{"compound": "Nb2Pd", "space_group": "No. 129", "method": "r²SCAN", "resistivity from phonons at 300 K (in the basal plane) [μΩ cm]": 19.04, "resistivity from phonons at 300 K (along c) [μΩ cm]": 32.52, "electron-phonon coupling constant λ": 0.559, "electrons' mean free path at 300 K [nm]": 5.664}
{"compound": "BaLaZn2Sb2", "space_group": "No. 164", "method": "r²SCAN", "resistivity from phonons at 300 K (in the basal plane) [μΩ cm]": 102.2, "resistivity from phonons at 300 K (along c) [μΩ cm]": 100.3, "electron-phonon coupling constant λ": 0.660, "electrons' mean free path at 300 K [nm]": 2.672}
{"compound": "W2Ir3Zn", "space_group": "No. 123", "method": "r²SCAN", "resistivity from phonons at 300 K (in the basal plane) [μΩ cm]": 8.302, "resistivity from phonons at 300 K (along c) [μΩ cm]": 11.66, "electron-phonon coupling constant λ": 0.372, "electrons' mean free path at 300 K [nm]": 13.11}
{"compound": "IrPt", "space_group": "No. 166", "system": "keeping the IrRh lattice", "method": "GGA-PBEsol", "resistivity from phonons at 300 K (in the basal plane) [μΩ cm]": 6.633, "resistivity from phonons at 300 K (along c) [μΩ cm]": 5.645, "electron-phonon coupling constant λ": 0.398, "electrons' mean free path at 300 K [nm]": 7.097}